Calculated properties

indium vanadium selenide (InVSe2) [P-6m2, no. 187] by DFT-PBEsol => volume 20.9 A^3/atom